DFT results

interstitial O near the interface of SiO2 on the polar faces of 4H-SiC, 4.9 Å into the 4H-SiC from interface 2, the C face, (000-1), of 4H-SiC against SiO2, bonded to 1 C + 2 Si at charge +2, bonded to 3 Si at charge -2 by TASK (remark: one site in one model; shallow levels aren't counted) → stable charge state at the VBM of 4H-SiC 0.00 e, thermodynamically stable charge state with the Fermi level at the 4H-SiC CBM -2 e